Calculated properties

PBEsol gives C15 Laves phase BaPd2 [Fd-3m] (+1.6% biaxial strain in the (001) plane) (remark: doubtful) a near-Fermi-level density of states (DOS, window half-width ≈ 0.2 eV) of 0.230 states/eV per atom.
PBEsol predicts that AlRuAuRh [Pmmm, orthorhombic] (at 9 GPa) has a V/N of 14 Å3/atom.
r2SCAN+D3(BJ)-ATM gives Cd2Zn4S3Te3 [Cm] an effective mass of electrons of 0.14 m_0.
PBEsol gives a sheet of WTe2 (+0.75% biaxial strain in its plane) an E$_{vac}$ − E$_{F}$ of 4.5 eV.
PBEsol gives Al6C5 [C2/m] a ΔH$_{f}$ of 0.3 eV atom⁻¹.
PBEsol gives Ni$_{4}$SiGe$_{3}$ [Pm, monoclinic] (under uniaxial strain of +2% in the [001] direction, other dimensions fixed) a calculated bandgap energy of 0.0 eV.
HSE06@PBE gives a nanosheet of InBiSe$_{3}$ (in-plane ε$_{xx}$ = ε$_{yy}$ = -1.6%) a calculated bandgap energy of 1.9 eV.
r2SCAN gives zinc sulfide [P3m1, trigonal] (+1.6% [1$\bar{1}$00] uniaxial strain) a strain averaged over the two transverse directions of -0.474 %.
r2SCAN gives Pd$_{4}$SiGe$_{3}$ [P2$_{1}$/m, monoclinic] (at 12 GPa) a V/N of 15 Å3/atom.
PBEsol predicts that AlIn$_{3}$N$_{4}$ [R$\bar{3}$m, rhombohedral] has a polycrystalline shear modulus in the Voigt-Reuss-Hill approximation of 110.7 GPa, an E$_{Hill}$ of 279.2 GPa, a second-order elastic constant C$_{11}$ of 348.5 GPa, a second-order elastic constant C$_{12}$ of 134.7 GPa and a second-order elastic constant C$_{13}$ of 97.03 GPa.
PBE predicts that Pd$_{3}$Co$_{5}$ [P$\bar{6}$m2, hexagonal] has a ΔH$_{f}$ of 0.1 eV atom⁻¹.
LDA predicts that GaAlNBi [Pmm2, orthorhombic] has a near-Fermi-level density of states (DOS, window half-width ≈ 0.2 eV) of 0.345 states/eV per atom and an average v$_{F}$ of 7.350 10⁵ m/s.